| crystal | space group | case | theory | result |
|---|---|---|---|---|
| InAl2Sb3 | P3m1 | - | DFT (PBE) | lattice parameter a 4.500 angstrom; cell length c 11.02 angstrom; calculated density 4.591 g/cc; average nearest-neighbor distance ⟨dNN⟩ 2.720 angstrom; minimum atomic pair distance r_min 2.686 angstrom |
| BaAlBO3F2 | P-62c | La substituting for Ba, 16.7% La | DFT (r2SCAN) | lattice parameter a 4.880 angstrom; cell length c 9.315 angstrom; ⟨dNN⟩ (dopant site, 12-fold coordination) 2.855 angstrom; relative change in volume per atom -0.681 % |
| Nb2WMoS8 | #25 | point defect Ta_Nb (site 1 of 2), 1 out of 8 | r²SCAN+D3(BJ) | lattice parameter a 3.259 angstrom; unit cell dimension b 12.18 angstrom; cell length c 5.649 angstrom; ⟨dNN⟩ (dopant site, 6-fold coordination) 2.443 angstrom; relative change in volume per atom 0.008 % |
| W3GeSi5 | Fmm2 | - | DFT (r2SCAN) | lattice parameter a 4.571 angstrom; unit cell dimension b 13.71 angstrom; cell length c 7.863 angstrom |